{"formula": "orthorhombic Ge2N2O", "sg": "Cmc2_1, No. 36", "case": "biaxially strained by -2% in the (010) plane", "xc": "revPBE+D3(BJ)", "harmonic average of the effective mass of holes over crystal directions [m0]": 1.599, "elastic strain energy [meV atom⁻¹]": 7.054, "mean in-plane stress (negative in compression) [GPa]": -4.399}
{"formula": "rutile stannic oxide", "sg": "P4_2/mnm, No. 136", "case": "under biaxial strain of +1.5% in the (001) plane, other dimensions fixed", "xc": "DFT (PBEsol)", "harmonic average of the effective mass of holes over crystal directions [m0]": 1.501}
{"formula": "tetragonal SrAl2TiO6", "sg": "I-42m, No. 121", "xc": "r2SCAN meta-GGA", "harmonic average of the effective mass of holes over crystal directions [m0]": 1.065}
{"formula": "In5P4Sb", "sg": "I-4", "xc": "RPBE", "harmonic average of the effective mass of holes over crystal directions [m0]": 0.122}
{"formula": "Ba3HfTi2O9", "sg": "Amm2", "case": "+1.2% uniaxial strain along [001]", "xc": "r2SCAN meta-GGA", "remark": "doubtful", "harmonic average of the effective mass of holes over crystal directions [m0]": 1.311}
{"formula": "hexagonal SnBeS2", "sg": "P-6m2, No. 187", "xc": "PW91", "harmonic average of the effective mass of holes over crystal directions [m0]": 1.264}
{"formula": "rutile germania", "case": "under biaxial strain of +2% in the (100) plane, other dimensions fixed", "xc": "r2SCAN meta-GGA", "harmonic average of the effective mass of holes over crystal directions [m0]": 1.357, "elastic strain energy [meV atom⁻¹]": 13.38, "mean in-plane stress (negative in compression) [GPa]": 11.67}
{"formula": "β-cesium tin triiodide", "xc": "DFT (PBEsol)", "remark": "doubtful: the gap is so narrow that the bands may be inverted", "harmonic average of the effective mass of holes over crystal directions [m0]": 0.050}
{"formula": "Mg4HfN4", "sg": "P-43m", "xc": "TPSS", "harmonic average of the effective mass of holes over crystal directions [m0]": 1.201}
{"formula": "SnSSe", "case": "2D sheet, uniaxially strained in-plane by +0.75%, normal to a shortest lattice vector", "xc": "rev-vdW-DF2", "harmonic average of the effective mass of holes over crystal directions [m0]": 0.382, "elastic strain energy [meV atom⁻¹]": 0.433, "uniaxial stress as force per unit width (positive for tension) [N/m]": 0.442}
{"formula": "gallium(II) telluride", "case": "2D sheet", "xc": "GLLB-SC", "harmonic average of the effective mass of holes over crystal directions [m0]": 0.368}
{"formula": "half-Heusler HfNiSi", "case": "under biaxial strain of +3% in the (001) plane, other dimensions fixed", "xc": "DFT (PBE)", "harmonic average of the effective mass of holes over crystal directions [m0]": 0.540, "elastic strain energy [meV atom⁻¹]": 29.13, "mean in-plane stress (negative in compression) [GPa]": 9.118}
{"formula": "NaLaTi2O6", "sg": "I-42m", "case": "+3% shear strain between [110] and [001]", "xc": "DFT (PBEsol)", "remark": "doubtful", "harmonic average of the effective mass of holes over crystal directions [m0]": 1.917}
{"formula": "monoclinic InAl2N3", "sg": "Cm, No. 8", "xc": "DFT (PBEsol)", "harmonic average of the effective mass of holes over crystal directions [m0]": 0.559}
{"formula": "Mg2TiSnO6", "sg": "R3", "case": "-2.4% biaxial strain in the (10-10) plane", "xc": "DFT (PBEsol)", "harmonic average of the effective mass of holes over crystal directions [m0]": 1.792, "elastic strain energy [meV atom⁻¹]": 11.36, "mean in-plane stress (negative in compression) [GPa]": -6.930}
{"formula": "rhombohedral GaInO3", "sg": "R3c, No. 161", "case": "biaxially strained by +3% in the (0001) plane", "xc": "WC", "harmonic average of the effective mass of holes over crystal directions [m0]": 1.654, "elastic strain energy [meV atom⁻¹]": 22.80, "mean in-plane stress (negative in compression) [GPa]": 10.54}